Simulation summary

Formula & Symmetry & Case & Functional & Remark & Theoretical band-gap energy [eV] & expt. \\
\hline
orthorhombic AgKO$_2$ & Pmmm & - & PBEsol & - & 0.64 & - \\
triclinic C$_{10}$H$_6$Cl$_2$N$_2$S$_2$ & P$\bar{1}$ & under an applied pressure of 4 GPa & HSE06+D3 & - & 3.05 & - \\
orthorhombic InKS$_2$ & Pccn & at the lattice parameters of AgInS$_2$ & HSE06 & doubtful: a control may not isolate what it is meant to, or may not be quite as described & 2.57 & - \\
tetragonal Hf$_2$O$_8$SiZr & P$\bar{4}$2m & - & HSE06 & - & 5.65 & - \\
TaNb3B4 & Pm-3m & +0.8% uniaxial strain along [110] & r²SCAN+D3(BJ) & - & 0.00 & - \\
greenockite (cadmium sulfide) & - & - & GW (G0W0@PBE) & - & 2.04 & band gap = 2.5 eV (298 K) \\
rhombohedral CaO$_6$Y$_2$Zr & R3 & [0001]–[11$\bar{2}$0] shear strain: +6.75% & B1WC & - & 6.01 & - \\
trigonal As$_2$CaCu$_2$Mg & P$\bar{3}$m1 & at the lattice parameters of CaMgCu$_2$P$_2$ & r2SCAN & - & 0.00 & - \\
Ag2ZnSiSSe3 & Cm & +1.2% biaxial strain in the (001) plane & HSE06 & - & 1.89 & - \\
trigonal La$_9$Rh$_2$Sn$_3$ & P$\bar{3}$m1 & - & mBEEF & - & 0.00 & - \\
Nb3Cr2Mo4 & P-3m1 & - & HSE06 & - & 0.00 & - \\
orthorhombic MoReSe$_8$W$_2$ & Imm2 & +3% isotropic strain within the (010) plane & optB88-vdW & - & 0.00 & - \\
trigonal Ag$_2$CaSe$_2$ & P$\bar{3}$m1 & - & WC & - & 0.41 & - \\
monoclinic AlGaN$_2$ & C2/m & - & r2SCAN & - & 0.96 & - \\
wolframite-type magnesium tungstate & P2/c & uniaxially strained by +1.5% along [100] & LDA & - & 3.28 & unstrained MgWO4 (wolframite, P2/c): band gap = 4.06 eV (direct, optical absorption) \\
monoclinic Cd$_3$Se$_3$Te$_2$Zn$_2$ & Cm & uniaxially strained by -2.25% along [100] & PBE0 & - & 1.98 & - \\